Computed values

transition-state theory on rev-vdW-DF2//r2SCAN+rVV10 run on hydrogen-passivated germanium (110) surface outside the reaction site, reaction SiH2Br2(g) → SiH2Br* + Br* (dissociative adsorption) at two bonded surface atoms (bare Ge and bare Ge), 1.36 nm² cell (remark: r2SCAN+rVV10 missed its lab check on barriers) finished: log10 of the rate in s⁻¹ per unoccupied site for gas-phase reactant at 1 Torr crossing the barrier at 300 °C = -0.1, log10 of the rate in s⁻¹ per unoccupied site for gas-phase reactant at 1 Torr crossing the barrier at 400 °C = 0.0, log10 of the rate in s⁻¹ per unoccupied site for gas-phase reactant at 1 Torr crossing the barrier at 500 °C = 0.1, log k (base 10, s⁻¹) referenced to the adsorbed state, T = 300 °C = 8.7, log k (base 10, s⁻¹) referenced to the adsorbed state, T = 400 °C = 9.1, log k (base 10, s⁻¹) referenced to the adsorbed state, T = 500 °C = 9.5
r2SCAN+rVV10 run on SiH2Cl2 adsorbed on bare Si(111), with adatoms and rest atoms (2×2), coverage 0.65 per nm², intact (remark: this method missed its lab check; at best metastable, as a reacted form is lower in r2SCAN+rVV10) finished: adsorbate binding energy Eb (more negative = stronger binding) = -0.40 eV
DFT-r2SCAN run on amorphous oxide of In and Ga in the atomic ratio 1:1, In atom (with a share of the trapped electrons; neighbours O at 2.13, 2.19 and 2.28 Å; nearest metal Ga at 3.42 Å; 2.4 Å from the defect) at interstitial H (charge -1; as a hydroxyl; nearest metals In at 2.4 Å, Ga at 2.4 Å, Ga at 2.5 Å, Ga at 2.8 Å and Ga at 3.1 Å) (remark: not checked against measurements; a learned potential made the glass; it may ionize in a larger cell; metals trap two of the electrons, and in HSE06 such forms are almost never as stable as charge +1; without the cell's charged background, about 0.2 eV higher per unit of positive charge; with the core hole its sign may differ) finished: In 1s binding energy shift without final-state effects, relative to the In average in the defect-free film = -0.19 eV, initial-state In 1s core-level binding energy shift relative to the same atom in the defect-free structure = -0.93 eV
DFT-r2SCAN run on tetragonal niobium trialuminide (NbAl3) in I4/mmm, potassium diffusion by exchange with a vacancy, on Al's site, paired with a vacancy of Al finished: magnetic moment of K at the transition state = 0 Bohr magnetons, V_rel (saddle point) = 14.6 Å³, shortest K–Nb separation in the transition-state geometry = 2.75 Å, shortest K–Al separation in the transition-state geometry = 2.81 Å